First-principles data

- neutral K atom interacting with a neutral Sb atom in vacuum, lowest-lying state found, measured from the free-atom dissociation limit: scalar-relativistic Hartree-Fock (remark: not checked against measurements) interatomic potential energy U(r) at r = 2 Å 6.662 eV, interatomic potential energy U(r) at r = 2.2 Å 4.066 eV, interatomic potential energy U(r) at r = 2.4 Å 2.133 eV, interatomic potential energy U(r) at r = 2.6 Å 1.028 eV, interatomic potential energy U(r) at r = 2.8 Å 0.388 eV
- amorphous WO3 with 4.1 OH/nm² (model of the native oxide on W), reaction [C4H9S]* + MoCl5 → Cl* + [C4H9S]MoCl4 at a full inhibitor layer of butanethiol (bound by BuSH + OH* → C4H9S* + H2O; 4.1 per nm²), less one molecule per cell,, lateral cell area 1.46 nm², under 10 Pa of gas: transition-state theory on optB88-vdW//r2SCAN+rVV10 (remark: not checked against measurements; from a constrained structure, not a true saddle; one patch of a glass that a learned potential made; with estimated vibrations) Arrhenius activation energy Ea with the adsorbed state as initial state, T = 400 °C 1.49 eV, log10 of the rate constant from the adsorbed state in s⁻¹ at 400 °C 2.0, log10 of the reaction probability per surface collision at 400 °C -4.4
- H3PO4-mediated Si–Ge bond scission in the SiGe model cluster SiH2(GeH3)-GeH3 in water, direct mechanism with no adduct intermediate, 3 additional explicit waters, etchant concentration 1 mol/L: LC-ωPBE-D3(BJ)/SMD//B3LYP-D4 (remark: this method missed its lab check; ωB97M-V's barriers for Ge and SiGe are far above those from measured etch rates) Gibbs free energy barrier at 25 °C (largest rise from the reactants or any preceding minimum) 130.1 kJ/mol, log10 k (Eyring, per bond, k in s⁻¹, 25 °C, 1 M etchant) -10.0
- single Cu atom adsorbed on a pseudomorphic Zn single layer on Cu(100): r2SCAN+rVV10 (remark: the added element's arrangement is assumed) dTS(ad–Zn), shortest, lowest-barrier hop 2.33 Å, elevation above the unadsorbed surface's outermost atom at the activated state of the easiest hop 1.86 Å, Bader charge at the transition state of the lowest-barrier hop -0.11 e, magnitude of the adatom's Hirshfeld magnetic moment (spin only) at the easiest hop's transition state 0.00 μ_B
- Be-substituted polar orthorhombic Hf0.5Zr0.5O2 with Be on 3.12% of cation sites and 1.56% of the O sites vacant to compensate it, ε_biax = +2%, (001) film, one Zr16Hf15BeO63 SQS, monodomain, axes: 1 long, 3 along P (P = 0 in fluorite): LDA (remark: not checked against measurements) piezoelectric modulus e33 -1.95 C/m2, piezoelectric modulus e31 -1.92 C/m2, piezoelectric modulus e32 -1.59 C/m2, piezoelectric modulus e15 -0.35 C/m2, piezoelectric modulus e24 0.59 C/m2
- gas-phase dissociation ZrEt4 → ZrEt3 + C2H5: PBE0-D3(BJ)//ωB97X-D3(BJ) (remark: not checked against measurements) bond cleavage energy at 0 K 2.83 eV
- a-HfO2 (6.7 OH/nm²), bis(cyclopentadienyl)dimethylhafnium adsorbed on a full inhibitor layer of acetylacetone (enol) (bound by Hacac + OH* → C5H7O2* + H2O; 3.3 per nm²), less one molecule per cell,, in-plane cell area 1.19 nm²: transition-state theory on ωB97M-V//r2SCAN+rVV10 (remark: not checked against measurements; one patch of a glass that a learned potential made; with estimated vibrations) Arrhenius desorption activation energy of the intact molecule at 250 °C 0.61 eV, log10 of the molecular desorption rate constant in s⁻¹ at 150 °C 10.5, log10 of the molecular desorption rate constant in s⁻¹ at 250 °C 11.9, log10 of the molecular desorption rate constant in s⁻¹ at 350 °C 12.9
- wurtzite GaN, Re atom occupying a Ga lattice site (Re_Ga), net spin moment: 1 μB for charge +1, 0 μB for charge 0: HSE06 (remark: such values missed their lab check) energy released on relaxing charge state +1 from the equilibrium geometry of charge state 0 to its own 0.51 eV, Huang–Rhys factor for lattice relaxation after the charge-state change 0 → +1, evaluated in charge state +1 12, effective mode energy in charge state +1, one-dimensional +1/0 configuration coordinate 34 meV, energy released on relaxing charge state 0 from the equilibrium geometry of charge state +1 to its own 0.50 eV, Huang–Rhys factor for lattice relaxation after the charge-state change +1 → 0, evaluated in charge state 0 12, effective mode energy in charge state 0, one-dimensional +1/0 configuration coordinate 33 meV
- Ru(C(CH2CH2)CHCHCHCHCH)(CH2CHCHCH2) (with cyclic C(CH2CH2)CHCHCHCHCH) adsorbed on the Ru(10-15) slab: r2SCAN+rVV10//rev-vdW-DF2 (remark: the same calculation in rev-vdW-DF2 missed its lab check; a bond is so stretched that an adsorbate may be little more than its pieces; some starts fell apart, so it may be short-lived) formation energy, ΔE_form, using solid Ru, CH4 gas and H2 gas as references 8.70 eV
- SiO2(101) surface (α-cristobalite) bearing 4.9 OH/nm² as single silanols, reaction O-SiMe2(NMe2)* + NH2 → O-SiMe(NMe2)(CH2)* + NH3 (hydrogen abstraction by a radical; following O-H* + SiMe2(NMe2)2 → O-SiMe2(NMe2)* + HNMe2; the grafted Si is bonded to one O of the surface), in-plane supercell area 1.63 nm²: transition-state theory on rev-vdW-DF2//r2SCAN+rVV10 (remark: not checked against measurements; depends on whether the radical takes a hydrogen bond) log10 of the rate in s⁻¹ per unoccupied site for gas-phase reactant at 1 Torr crossing the barrier at 100 °C 3.4, log10 of the rate in s⁻¹ per unoccupied site for gas-phase reactant at 1 Torr crossing the barrier at 200 °C 3.4, log10 of the rate in s⁻¹ per unoccupied site for gas-phase reactant at 1 Torr crossing the barrier at 300 °C 3.4, log10 of the rate in s⁻¹ per unoccupied site for gas-phase reactant at 1 Torr crossing the barrier at 400 °C 3.4, log10 of the surface reaction rate constant in s⁻¹, starting from the adsorbed state, at 100 °C 10.3, log10 of the surface reaction rate constant in s⁻¹, starting from the adsorbed state, at 200 °C 10.7
- surface reaction SiFCH3_ads → CH3_ads + SiF_ads on TaSi2(10-12), Si termination: harmonic transition-state theory on r2SCAN+rVV10//rev-vdW-DF2 (remark: the same calculation in rev-vdW-DF2 missed its lab check on barriers; the barrier may be too low, as DFT didn't follow the whole path) log10(k1/s⁻¹), forward step, T = 200 °C 2.1, log10(k1/s⁻¹), forward step, T = 300 °C 3.8, log10(k1/s⁻¹), forward step, T = 400 °C 5.0, log10 of the reverse rate constant in s⁻¹ at 300 °C, per site at unit coverages 1.0
- α-Al2O3, Mg–H complex (Mg_Al–H_i), charge +2, spin 1, about C1 symmetry, nucleus: O with 3 Al at 1.90 to 1.99 Å, with the most spin: HSE06 ¹⁷O Fermi contact term -27.4 MHz, anisotropic ¹⁷O hyperfine coupling constant b (A∥ = a + 2b) -60.7 MHz, CQ(¹⁷O) -12.6 MHz, nuclear quadrupole coupling asymmetry η 0.14, site spin magnetisation (Voronoi-cell integration) 0.799 electrons, Ns↑ − Ns↓ in the atom's PAW sphere 0.013 electrons
- non-polar orthorhombic (Pbcn) HfO2 with Y on 6.25% of the cation sites, compensating vacancies on 1.56% of the O sites and uncompensated vacancies on 1.56% of the O sites, stress-free, Hf30Y2O62 SQS supercell, one configuration: HSE06 on r2SCAN+rVV10 geometries (remark: not checked against measurements; an electronic state is unsure) energy referenced to the polar Pca21 structure 29.1 meV per formula unit
- wurtzite ZnO, F interstitial (F_i), charge state -1, free-carrier scattering neglected, defect concentration 1 × 10²⁰ cm⁻³, directionally averaged: PBEsol (partly with r2SCAN force constants) + T-matrix and Boltzmann transport (remark: the same calculation in r2SCAN missed its lab check on dopants that give free carriers; the defect's scattering is probably a little low) relative reduction in κph (300 K) 22 %, additional thermal resistivity at 300 K 6.1 m K/kW
- B adsorbed on free-standing single-layer h-BN: r2SCAN+rVV10 + spin-orbit coupling (remark: such values missed their lab check) donor level (+/0) above Ev 1.40 eV, CTL (+1/0) w.r.t. vacuum -4.64 eV, acceptor ionization energy (0/−) 3.85 eV, CTL (0/-1) w.r.t. vacuum -2.19 eV
- rock-salt TiN, In atom occupying a Ti lattice site (In_Ti): RPBE (remark: not checked against measurements) relaxation volume 7.5 Å3, strain derivative of the formation energy under tensile biaxial strain in the (001) plane -190 meV/%, strain derivative of the defect formation energy under uniaxial tension along [100] -77 meV/%
- 4H-SiC (P63mc) with Al on 0.781% of the Si sites (3.8×10²⁰ cm⁻³), periodic array of neutral dopants, site beside 4 C (hexagonal), at the undoped r2SCAN lattice, site symmetry 3m, no spin-orbit coupling: LAK on r2SCAN geometries (remark: not checked against measurements; another form is close in energy, and other methods may prefer it) dopant scattering strength for holes 0.06 eV from the band edge at scattering vector 0.31 Å⁻¹, as rms matrix element times cell volume 88 eV Å³
- neutral H atom interacting with a neutral He atom in vacuum, lowest-lying state found, measured from the free-atom dissociation limit: scalar-relativistic r2SCAN (remark: not checked against measurements) interatomic potential energy U(r) at r = 2 Å 0.082 eV, interatomic potential energy U(r) at r = 2.2 Å 0.041 eV
- Zr5Pb3Te in P63/mcm, r2SCAN structure: GGA-PBEsol average Fermi velocity 3.58 ×10⁵ m/s
- AlP in F-43m, cubic, twin lamella with a thickness of 3d (d = interplanar spacing) on (111), for the two interfaces together: LDA on r2SCAN geometries change in electron potential energy across the fault in the direction of the cation face 0.060 eV
- one Sr atom on freestanding single-layer h-BN with an isolated B monovacancy: HSE06+rVV10 on r2SCAN+rVV10 geometries (remark: not checked against measurements; leaving the opening costs more) through-sheet diffusion barrier from where the atom lands 4.79 eV
- 0.25 ML O(fcc)/Ir(111)-(2×2), O atom (bonded to H and C, and to Ir of the surface) of intact adsorbed hexafluoroacetylacetone (enol), adsorbed at an areal density of 0.98/nm²: RPBE ΔSCF on r2SCAN+rVV10 geometries (remark: its lab check passed, but had no case like this; a bond of the surface opens) O 1s core-electron binding energy (CEBE) from EF on a scale anchored to one measured line 532.63 eV
- bilayer of a-HfO2 on top of a-In3GaZn2O8, model's 36 O atoms bonded to three Hf in the amorphous HfO2 in a stack: PBEsol on HSE06 geometries (remark: atoms' shifts narrowly missed their lab check; one small model of the interface; includes this model's interface dipole) mean initial-state O 1s binding energy shift relative to the average in the amorphous In3GaZn2O8 interior -0.33 eV, lowest initial-state O 1s BE shift with respect to the average line position inside the a-In3GaZn2O8 -1.17 eV, upper end of the range of initial-state O 1s binding-energy shifts from the average line inside the a-In3GaZn2O8 -0.03 eV
- an intermediate of the gas-phase ligand exchange TiF4 + Al(N(CH3)2)3 → Ti(N(CH3)2)F3 + Al(N(CH3)2)2F, singlet, with both the old and the new bonds: PBE0-D3(BJ)//ωB97X-D3(BJ) (remark: not checked against measurements) 298 K enthalpy referenced to the isolated reactants -168.8 kJ/mol